Computed values

Crystal & Symmetry & Case & Functional & Cell length a [angstrom] & c lattice constant [angstrom] & Volumetric mass density [g/cc] & Mean nearest-neighbour distance [angstrom] & Smallest first-neighbour distance of niobium [angstrom] & Longest Nb–X distance (X = first-shell neighbor) [angstrom] \\
\hline
MgTaNbO$_6$ & P$\bar{4}$2$_1$m & -2.4% biaxial strain in the (001) plane & PBEsol & 4.613 & 9.319 & 6.602 & 1.969 & 1.953 & 1.989 \\